First-principles data

Ta2Nb (I4/mmm); hybrid DFT (HSE06); electronic DOS in a window of about ±0.4 eV centered on the Fermi energy: 1.118 states/eV per atom
MgCu₉In₂ (C2/m, monoclinic); BEEF-vdW; electronic DOS in a window of about ±0.4 eV centered on the Fermi energy: 0.365 states/eV per atom
VSnS₂Se₂ (Pm, monoclinic); DFT-LDA; electronic DOS in a window of about ±0.4 eV centered on the Fermi energy: 0.592 states/eV per atom; spin polarization near the Fermi level: 19.32 %; largest local spin magnetic moment μ_spin: 0.548 μ_B
YbNi4Au (F-43m), neutral Yb vacancy, 24-atom cell; mBEEF (remark: 4f moments left out); electronic DOS in a window of about ±0.4 eV centered on the Fermi energy: 0.689 states/eV per atom; spin polarization near the Fermi level: -66.55 %; largest local spin magnetic moment μ_spin: 0.844 μ_B
TaW3N4 (C2); hybrid DFT (HSE06); electronic DOS in a window of about ±0.4 eV centered on the Fermi energy: 0.267 states/eV per atom; ΔH_mix relative to WN (I41md) and TaN (I41md): -2.741 meV atom⁻¹
D019 Ti₃Sn, Pb at the Sn position (PbSn), 16.7% Pb; DFT (r2SCAN); electronic DOS in a window of about ±0.4 eV centered on the Fermi energy: 1.125 states/eV per atom
Ni₄CuIn (F4̄3m, cubic), neutral vacancy on the Ni sublattice (VNi), 24-atom cell; DFT-LDA; electronic DOS in a window of about ±0.4 eV centered on the Fermi energy: 1.045 states/eV per atom; spin polarization near the Fermi level: -2.67 %; net magnetic moment of the simulation cell (spin only): 0.562 μ_B; largest local spin magnetic moment μ_spin: 0.051 μ_B
HfVCo₂Si₂ (Pmn2₁, orthorhombic); DFT (PBEsol); electronic DOS in a window of about ±0.4 eV centered on the Fermi energy: 0.793 states/eV per atom; ΔH_mix relative to HfCoSi (Pnma) and VCoSi (Pnma): 30.98 meV atom⁻¹
BaCuGa₃ (I4mm, tetragonal), neutral vacancy on the Cu sublattice (VCu), 25-atom cell; hybrid DFT (HSE06); electronic DOS in a window of about ±0.4 eV centered on the Fermi energy: 0.365 states/eV per atom
LaW₁₇C₁₈ (R3m, rhombohedral); hybrid DFT (HSE06); electronic DOS in a window of about ±0.4 eV centered on the Fermi energy: 0.249 states/eV per atom
TiCu₆Al₆ (C2/m, monoclinic), neutral vacancy on the Cu sublattice (VCu) (site 1 of 2), 26-atom cell; DFT (r2SCAN); electronic DOS in a window of about ±0.4 eV centered on the Fermi energy: 0.332 states/eV per atom
Pt₄CuSe₈ (R3̄m, rhombohedral), P at the Se position (PSe) (3-fold site), 1 in 16; BLYP; electronic DOS in a window of about ±0.4 eV centered on the Fermi energy: 0.274 states/eV per atom
Ge₃Si₆C (Imm2, orthorhombic), neutral C-on-Ge antisite (CGe) (site 2 of 3), 50-atom cell; DFT (r2SCAN) (remark: doubtful: the average over energy may be far from the value at the Fermi level itself, and can even change the other way); electronic DOS in a window of about ±0.4 eV centered on the Fermi energy: 0.046 states/eV per atom
VCr₄Al (F4̄3m, cubic), Fe at the Cr position (Fe_Cr), 1 in 16; BEEF-vdW; electronic DOS in a window of about ±0.4 eV centered on the Fermi energy: 0.716 states/eV per atom
PbMn2O6 (P-31m); rev-vdW-DF2 (remark: not the ground state); electronic DOS in a window of about ±0.4 eV centered on the Fermi energy: 0.353 states/eV per atom; spin polarization near the Fermi level: 59.10 %; largest local spin magnetic moment μ_spin: 2.520 μ_B
Hf₆C₅O (C2/m, monoclinic), neutral vacancy on the Hf sublattice (VHf) (site 1 of 2), 36-atom cell; r2SCAN-L; electronic DOS in a window of about ±0.4 eV centered on the Fermi energy: 0.162 states/eV per atom
Zn2SnAs3 (Cc); DFT (r2SCAN); electronic DOS in a window of about ±0.4 eV centered on the Fermi energy: 0.381 states/eV per atom
Zr₄Ti₇VMo₄ (I4/mmm, tetragonal), middle pair; hybrid DFT (HSE06); electronic DOS in a window of about ±0.4 eV centered on the Fermi energy: 1.021 states/eV per atom
Ti5NbSb2 (P-4m2); DFT (r2SCAN); electronic DOS in a window of about ±0.4 eV centered on the Fermi energy: 1.310 states/eV per atom
pyrochlore iridate Y₂Ir₂O₇, S at the O position (SO) (next to 2 Ir), 1 in 28; DFT (r2SCAN); electronic DOS in a window of about ±0.4 eV centered on the Fermi energy: 0.429 states/eV per atom
Hf₃TaC₂N₂ (Cmmm, orthorhombic); vdW-DF3-opt1; electronic DOS in a window of about ±0.4 eV centered on the Fermi energy: 0.283 states/eV per atom
La₃Rh₉B₂Ge (P3̄m1, trigonal), C at the B position (CB), 25% C; SOGGA; electronic DOS in a window of about ±0.4 eV centered on the Fermi energy: 0.497 states/eV per atom
CaAg2GaS4 (I-42m), P substituting for S, 1 in 16; DFT (r2SCAN); electronic DOS in a window of about ±0.4 eV centered on the Fermi energy: 0.251 states/eV per atom
L21 NbRu₂Al, Co at the Al position (CoAl), 1 in 8; DFT (PBEsol); electronic DOS in a window of about ±0.4 eV centered on the Fermi energy: 0.342 states/eV per atom; spin polarization near the Fermi level: -13.31 %; net magnetic moment of the simulation cell (spin only): 2.809 μ_B; largest local spin magnetic moment μ_spin: 1.913 μ_B